DFT results

At the HSE level, rhombohedral Zn₃Cd₂S₂Se₃ in R3m shows an enthalpy of formation of -0.83 eV/atom. According to GGA-PBEsol, monoclinic Sr₂P₂O₇ in C2/m has a lowest optical-branch frequency at the BZ center (negative for an imaginary mode) of 52.58 cm⁻¹, a direction-averaged optical dielectric constant of 2.733 and a long-wavelength refractive index n∞ averaged over polarisation directions of 1.653.